Computed values

When Na2BaO(111) in P4/nmm, no. 129 is calculated with r²SCAN, the E_vac − E_F is 2.14 eV.

When HfNb2Cu(110) in P4/nmm, no. 129 is calculated with r²SCAN, the E_vac − E_F is 4.47 eV.

When the (103) surface of WGe2 in I4/mmm is calculated with r²SCAN, the E_vac − E_F is 4.45 eV.

When YTh2Sn2S3(112) in I4/mmm, no. 139 is calculated with r²SCAN+rVV10, the E_vac − E_F is 3.14 eV.

When Nb2CoB2(301) in P4/mbm, no. 127 is calculated with r²SCAN, the E_vac − E_F is 4.31 eV.

We ran r²SCAN on MnNi4Al2Si(01-18) in R-3m, no. 166 and found that its E_vac − E_F is 4.72 eV.

When Sc3AsSe2(131) in C2/c, no. 15 is calculated with r²SCAN, the E_vac − E_F is 3.09 eV.

When ScSbTe(110) in P4/nmm, no. 129 is calculated with r²SCAN+rVV10, the E_vac − E_F is 4.54 eV.

When Sc4AlO3(10-10) in P6_3/mmc, no. 194 is calculated with r²SCAN, the E_vac − E_F is 3.20 eV.

When NiGe(10-10) in P6/mmm, no. 191 (nonmagnetic calculation) is calculated with r²SCAN, the E_vac − E_F is 4.73 eV.

When LiThSb2(110) in Pbcm, no. 57 is calculated with r²SCAN+rVV10, the E_vac − E_F is 4.24 eV.

When Ti5GeN4(10-16) in P6_3/mmc, no. 194 is calculated with r²SCAN, the E_vac − E_F is 4.01 eV.

When LaMg2Bi2(01-13) in P-3m1, no. 164 is calculated with r²SCAN+rVV10, the E_vac − E_F is 3.47 eV.

When cubic Laves phase YCo2(331) in Fd-3m, no. 227 is calculated with r²SCAN, the E_vac − E_F is 3.17 eV.

When Sc2WB6(311) in Pbam, no. 55 is calculated with r²SCAN, the E_vac − E_F is 4.16 eV.

We ran r²SCAN on the (110) surface of KMo4O6 in P4/mbm and found that its E_vac − E_F is 2.56 eV.